Formula & Space group & Theory & Result \\
\hline
La1 Mg1 O6 Os1 & P312 & hybrid DFT (HSE06) & calculated min. direct gap 0.74 eV \\
Ni(NO$_{3}$)$_{2}$·2H$_{2}$O & P2$_{1}$/c & hybrid DFT (HSE06) & calculated min. direct gap 5.15 eV \\
Br6 Cu2 Hg1 & C2/c & r2SCAN+U+rVV10 & calculated min. direct gap 0.65 eV; calculated band gap including spin-orbit coupling 0.56 eV \\
Li3GaSiO5 & Pna21 & hybrid DFT (HSE06) & calculated min. direct gap 5.88 eV; calculated band gap including spin-orbit coupling 5.74 eV \\